First-principles data

Within PBEsol on r2SCAN+rVV10 geometries, a shorted capacitor of tetragonal (P42/nmc) ZrO2 (100) between O-ended RuO2(100) electrodes (8 cation planes thick, clamped to the polar phase's lattice, pseudocubic indices, fourfold axis in the plane along the polar phase's long axis, rutile RuO2 strained to fit the film, single domain) (remark: not checked against measurements; an electrode reconstructed; an interface reacted; an electrode reconstructed in the reference capacitor; the film didn't stay polar in the reference capacitor) is found to have an energy relative to the same capacitor with a film that started polar of -10 meV per formula unit.